Within WC, the (001) surface of ScIrGa2 [P21/m] (9.6 Å film) is found to have a WF of 3.5 eV.

Within r²SCAN, the (101) surface of Ru4FeIr4 [I4/mmm] (10.2 Å film) (remark: doubtful) is found to have a WF of 4.9 eV.

The (100) surface of Ti4NbGa3 [I4/mcm] (10.1 Å film) was studied in r²SCAN, where its WF equals 4.1 eV.

Within r²SCAN, the (001) surface of Pt2Cu [Pnma, orthorhombic] (t_film = 8.1 Å) is found to have a WF of 5.1 eV.

The (11-20) surface of YAuSi [P63mc] (10.6 Å film) was studied in LDA (remark: doubtful), where its WF equals 4.3 eV.

Within TASK, the (101) surface of Sc5Zn4Al [P4/mmm] (13.0 Å film) is found to have a WF of 3.3 eV.

Within r²SCAN+SOC, the (100) surface of BaZnAl3 [I-4m2, tetragonal] (t_film = 13.4 Å) is found to have a WF of 3.5 eV.

Within HISS, the (11-20) surface of trinickel carbide (Ni3C) [P6_322, hexagonal] (t_film = 4.5 Å) is found to have a WF of 4.8 eV.

The (010) surface of Y3Cu4Zn2 [C2/m, monoclinic] (t_film = 4.3 Å) was studied in PBEsol, where its WF equals 2.9 eV.

The (11-20) surface of Ta2VC2 [R-3m, rhombohedral] (t_film = 6.1 Å) was studied in HISS+SOC, where its WF equals 3.5 eV.

Within HLE17, the (0001) surface of Co2Si3 [P-3m1, trigonal] (t_film = 13.9 Å) is found to have a WF of 5.8 eV.

The (100) surface of SrPt2GaGe [P4/nmm] (8.6 Å film) was studied in r²SCAN+D3(BJ), where its WF equals 3.6 eV.